{"compound": "Ca6PbSI6Cl6", "space_group": "R-3", "system": "temperature: 300", "method": "Boltzmann equation in PET-MAD, on a structure that the potential relaxed and DFT didn't", "relative coherence contribution to the lattice thermal conductivity at 300 K (BTE, machine-learned potential) [%]": 29, "relative weight of the four-phonon channel in the scattering of phonons that carry heat, from MLIP-based Boltzmann transport at 300 K [%]": 8, "cutoff MFP giving half of the total lattice thermal conductivity at 300 K by the BTE with a machine-learned force field [nm]": 14.5}
{"compound": "K2PdAs2", "space_group": "Cmcm", "system": "temperature: 300", "method": "Boltzmann equation in PET-OMAD, on a structure that the potential relaxed and DFT didn't", "relative coherence contribution to the lattice thermal conductivity at 300 K (BTE, machine-learned potential) [%]": 20, "relative weight of the four-phonon channel in the scattering of phonons that carry heat, from MLIP-based Boltzmann transport at 300 K [%]": 17, "cutoff MFP giving half of the total lattice thermal conductivity at 300 K by the BTE with a machine-learned force field [nm]": 9.5}